Simulation summary

With r²SCAN+rVV10 with HSE06 band edges, we obtain for the cubic KMgF3(110)/cubic GaAs(110) interface, lattice match 2 a band offset VBM(film) − VBM(substrate) of -6.71 eV and a band offset CBM(film) − CBM(substrate) of 1.78 eV.